Calculated properties

Compound & Symmetry & Case & Theory & Remark & Result \\
\hline
hydrogen-passivated Si(100)-2×1 surface with one hydrogen atom on each dimer atom & - & etch step H(g) → H (on the site's neighbour Si), with the surface's Si-Si parted (the first reaction of H• near the Si-Si back bond of (*Si)2(*SiH)SiH; biaxially strained by +2%), in-plane cell area of 1.23 nm² & HSE06-D3(BJ)//r2SCAN+rVV10 & its k-points omit Γ, so the gap may be too wide & calculated electronic gap of the starting thin slab model, counting surface states 2.08 eV; E_HOMO (slab, before reaction, vs. vacuum) -5.68 eV; energy of the lowest unoccupied state of the initial slab, referenced to vacuum -3.60 eV; calculated thin-slab band gap including surface states with the products adsorbed 1.18 eV \\
α-aluminum oxide & R-3c & Zn-Zn pair (Zn(Al)–Zn(Al)), charge -1, spin 1/2, about C1 symmetry, nucleus: O with 2 Al at 1.86 to 1.96 Å and 2 Zn at 1.96 to 2.08 Å, with the most spin & HSE06 & HSE06, which gave the structure, may spread the hole too far & isotropic ¹⁷O hyperfine constant A_iso -33.0 MHz; A_dip(¹⁷O) (A∥ = A_iso + 2A_dip) -79.1 MHz; quadrupolar coupling constant χ of oxygen-17 -10.3 MHz; quadrupole asymmetry parameter 0.42; spin-up minus spin-down electron count in the atom's Voronoi cell 0.479 electrons; s-orbital spin population in the atom's PAW sphere 0.008 electrons \\
CH3CH(CH3)NH2 on the Al-terminated (100) surface of NiAl & - & - & r2SCAN+rVV10//rev-vdW-DF2 & the same calculation in rev-vdW-DF2 missed its lab check & E_ads (negative if bound) -1.62 eV; formation energy (gas-phase references: CH4, NH3, H2) 0.72 eV \\
amorphous Hf0.5Zr0.5O2/amorphous SiO2 heterostructure & - & O atom (bonded to 3 Zr at 2.06 to 2.16 Å; 2.2 Å from the defect's centre; 5.6 Å into the amorphous Hf0.5Zr0.5O2 from the interface) at interstitial H (charge +1; 4.6 Å into the amorphous Hf0.5Zr0.5O2 from the interface) in a stack & r2SCAN ΔSCF on HSE06 geometries & atoms' shifts narrowly missed their lab check; one small model of the interface & O 1s core-level shift relative to the same atom in the defect-free structure 0.21 eV \\
ZrB2 & P6/mmm & interstitial O, under 1 bar of O2, if no compound forms & r2SCAN & not checked against measurements & base-10 logarithm of the solid solubility of oxygen at 100 °C in atoms per matrix atom -22.7; base-10 logarithm of the solid solubility of oxygen at 400 °C in atoms per matrix atom -14.7; base-10 logarithm of the solid solubility of oxygen at 800 °C in atoms per matrix atom -10.9 \\
AlGa3P4 & P-43m & Pb replacing Ga (Pb(Ga)), alloy with an ordered atomic arrangement & HSE06 & spin-orbit coupling matters here, and is left out; this method missed its lab check & transition level ε(+/0) measured from the VBM 1.70 eV; transition level ε(+/0) measured down from the CBM 0.59 eV; transition level ε(0/−) measured from the VBM 2.04 eV; transition level ε(0/−) measured down from the CBM 0.25 eV \\
α-PbO2-type TiO2 with 4 P for Ti and 1 Ti vacancy in 16 formula units & - & most stable configuration found, fully relaxed cell & PBEsol & the same calculation in r2SCAN+rVV10 missed its lab check; the rutile cell can't hold a distortion that may lower it; the α-PbO2-type cell is partly reconstructed; these methods wrongly put other TiO2 phases below rutile; the α-PbO2-type cell's phonons weren't tested & total-energy difference (this phase minus rutile) -54.0 meV per formula unit \\
germanium & - & Li-B pair (Li(i)–B(Ge)), at the measured lattice, charge 0, atom: B with 4 Ge at 2.15 to 2.19 Å and 1 Li at 2.29 Å, part of the defect & r2SCAN & - & net Bader charge on B in the ground state -0.42 e \\
GaAs(001)-β2(2×4), clean & - & reaction 2 Sb (top layer) → Sb2(g) + a dimer vacancy (desorption of a group V dimer) at the two atoms of one dimer (bare Sb and bare Sb), first-layer dimer, supercell area 2.55 nm² & RPBE//r2SCAN+rVV10 & not checked against measurements & reaction energy to the separated products 2.63 eV \\
magnesia & - & Hg replacing Mg (Hg(Mg)), total magnetic moment 1 μB for q = -1 and 0 μB for q = -2 & HISS & such values missed their lab check & ΔE_rel at q = -1, initial geometry q = -2 1.26 eV; Huang–Rhys factor S for relaxation in charge state -1 from the geometry of charge state -2 17; ħω_eff, charge state q = -1, along the -1/-2 configuration coordinate 66 meV; ΔE_rel at q = -2, initial geometry q = -1 1.21 eV; Huang–Rhys factor S for relaxation in charge state -2 from the geometry of charge state -1 17; ħω_eff, charge state q = -2, along the -1/-2 configuration coordinate 66 meV \\
gaseous Y(iPr-fmd)2 & - & name: bis(N,N'-diisopropylformamidinato)yttrium & binary-encounter-Bethe (BEB) theory on G0W0 levels//ωB97X-D3(BJ) & not checked against measurements & Maxwellian-averaged ionization rate coefficient at an electron temperature of 2 eV 6.7e-15 m³/s; Maxwellian-averaged ionization rate coefficient at an electron temperature of 3 eV 2.5e-14 m³/s; Maxwellian-averaged ionization rate coefficient at an electron temperature of 5 eV 1e-13 m³/s; Maxwellian-averaged ionization rate coefficient at an electron temperature of 10 eV 4.3e-13 m³/s \\
amorphous form of Ga2O3 & - & H atom (of a hydroxyl; nearest O at 0.986 and 1.86 Å; its O has Ga at 1.87 Å (which has 4 O), Ga at 1.96 Å (5 O)) at interstitial H (charge -1; as a hydroxyl; nearest metals Ga at 2.5 Å, Ga at 2.5 Å, Ga at 2.7 Å, Ga at 2.9 Å and Ga at 3.1 Å) & r2SCAN & such values missed their lab check, which had only other elements; a learned potential made the glass; metals trap two of the electrons & ²H quadrupolar coupling constant (C_Q) 0.226 MHz; η (EFG) 0.11 \\
indium gallium oxide (amorphous, 1 In per 2 Ga) & - & H atom (neighbours Ga at 1.69 Å (which has 4 O), In at 1.91 Å (5 O); nearest O at 2.41 and 2.56 Å) at interstitial H (charge -1; as H on metal; nearest metals Ga at 1.7 Å, In at 1.9 Å, Ga at 3.1 Å, Ga at 3.2 Å and In at 3.2 Å) & HSE06 on r2SCAN geometries & such values missed their lab check, which had only other elements; a learned potential made the glass; usually not the lowest form at this charge; includes a lasting rearrangement of the glass & ²H quadrupolar coupling constant (C_Q) 0.081 MHz; η (EFG) 0.13 \\
aqueous reaction Si(NH2)3(NHSi(OH)3) + H3PO4 → Si(NH2)4 + Si(OH)3(OP(O)(OH)2) & - & 1 M undissociated species in pure water, implicit solvent only & ωB97M-V/C-PCM//B3LYP-D4 & checked against only a few measurements & Gibbs free energy of reaction at 25 °C -33.3 kJ/mol \\
N in an interstitial site at the Si-terminated CoSi2(111)–Ti(0001) coincidence boundary & - & solute coverage 1 atom per 0.86 nm², 7:12 coincidence cell, 10.9° rotation, Ti strained -2.2% and -2.2% & RPBE & not checked against measurements; an idealized interface, with no sites tried inside the Ti; the partner has distorted; it has slipped into the other material's first layer; the interface was relaxed in a higher electronic state & segregation energy from its most stable form, which pushes one Co off its site into an interstice, in bulk CoSi2 (negative if bound) (most stable site) -5.00 eV \\
a shorted capacitor of tetragonal (P4mm) PbZr0.5Ti0.5O3 (001) between Ir-ended IrAl(001) electrodes & - & 16 cation planes thick, ending in (Zr,Ti)O2 below and PbO above, ordered alloy, CsCl-type IrAl strained to fit the film, abrupt single-domain model, polarized toward the top interface, planes counted from the interface that the polarization points away from & r2SCAN+rVV10 & not checked against measurements; the electrode is strained by up to 5.7% & mean cation Bader charge q_Bader in cation plane 1 2.39 e; mean cation Bader charge q_Bader in cation plane 2 1.41 e; mean cation Bader charge q_Bader in cation plane 3 2.45 e; mean cation Bader charge q_Bader in cation plane 4 1.40 e; mean cation Bader charge q_Bader in cation plane 5 2.45 e; mean cation Bader charge q_Bader in cation plane 6 1.40 e \\